Q: What does optB88-vdW//r2SCAN+rVV10 give for the reaction C4H10O3P* + H2 → BuPO3H2 + H* at a full inhibitor layer of butylphosphonic acid (bound by BuPO3H2 + OH* → PC4H10O3* + H2O; 3.4 per nm²) on model native oxide of Mo: a-MoO<sub>3</sub>, 4.1 OH nm⁻² (1.46 nm² periodic slab model) (remark: r2SCAN+rVV10 missed its lab check on layers' densities and losses; one patch of a glass that a learned potential made; the reference surface relaxed to a lower form)?
A: The overall reaction energy, separated reactants to separated products is 2.20 eV.

Q: What does rev-vdW-DF2//r2SCAN+rVV10 give for the reaction O-H* + Mo(NtBu)2(NMe2)2 → O-Mo(NtBu)2(NMe2)* + HNMe2 (Mo(NtBu)2(NMe2)2 = bis(tert-butylimido)bis(dimethylamido)molybdenum) on a-HfO<sub>2</sub> (6.7 OH/nm²) (2.39 nm² periodic slab model) (remark: not checked against measurements; one patch of a glass that a learned potential made)?
A: The reaction energy to the adsorbed products, relative to the separated reactants is -1.91 eV, the overall reaction energy, separated reactants to separated products is -1.09 eV and the E<sub>des</sub> of the gaseous product is 0.82 eV.

Q: What does rev-vdW-DF2//r2SCAN+rVV10 give for the reaction O-H* + NiCp2 → O-Ni(C5H5)* + CpH (NiCp2 = bis(cyclopentadienyl)nickel) on methylated amorphous SiO2 (a model of SiOCH), with 2.8 Si-CH3 and 1.4 OH per nm² (1.45 nm² cell) (remark: not checked against measurements; one patch of a glass that a learned potential made; the slab may have a lower form)?
A: The overall reaction energy, separated reactants to separated products is 0.40 eV and the reaction energy including product desorption, relative to the separated reactants, with the surface annealed is 0.29 eV.

Q: What does RPBE//r2SCAN+rVV10 give for the reaction C6H5S* + H2 → PhSH + H* at a full inhibitor layer of benzenethiol (bound by PhSH → C6H5S* + ½ H2; 2.0 per nm²) on clean tungsten (110) surface (1.48 nm² periodic slab model) (remark: r2SCAN+rVV10 missed its lab check on layers' densities and losses)?
A: The reaction energy to the adsorbed products, relative to the separated reactants is 1.17 eV, the overall reaction energy, separated reactants to separated products is 1.61 eV and the E<sub>des</sub> of the gaseous product is 0.44 eV.

Task: estimate the RPBE//r2SCAN+rVV10 result for the reaction C4H7O* + H2O → butanal + OH* at a full inhibitor layer of butanal (bound by butanal → C4H7O* + ½ H2; 5.6 per nm²) on bare TiN(100) (1.78 nm² cell) (remark: r2SCAN+rVV10 missed its lab check on layers' densities and losses; other bonds change too).
Answer: reaction energy to the adsorbed products, relative to the separated reactants -0.86 eV, overall reaction energy, separated reactants to separated products -1.65 eV and E<sub>des</sub> of the gaseous product -0.79 eV

Q: What does r2SCAN+rVV10 give for the reaction Mo(NMe2)3* + H2 → MoH(NMe2)2* + HNMe2 on Si(100)-(2×1), with one H on each dimer atom, carrying the product of Si-H* + Mo(NMe2)4 → Si-Mo(NMe2)3* + HNMe2 (1.18 nm² periodic slab model) (remark: not checked against measurements; the precursor's own reaction is doubtful)?
A: The reaction energy to the adsorbed products, relative to the separated reactants is 0.14 eV, the overall reaction energy, separated reactants to separated products is 0.79 eV and the E<sub>des</sub> of the gaseous product is 0.66 eV.

Task: estimate the RPBE//r2SCAN+rVV10 result for the reaction HfCp(NMe2)3 → C11H22HfN3* + H* (by C-H scission, on the surface's metal atoms; HfCp(NMe2)3 = (cyclopentadienyl)tris(dimethylamido)hafnium) on Ru(0001), with a quarter layer of O in hcp hollows (2×2) (1.01 nm² cell) (remark: not checked against measurements).
Answer: energy change from isolated reactants to adsorbed products, surface annealed 1.53 eV

Q: What does rev-vdW-DF2//r2SCAN+rVV10 give for the reaction MoCl5 → MoCl4* + Cl* on clean copper (110) surface (1.08 nm² periodic slab model) (remark: not checked against measurements)?
A: The energy change from isolated reactants to adsorbed products, surface annealed is -4.45 eV.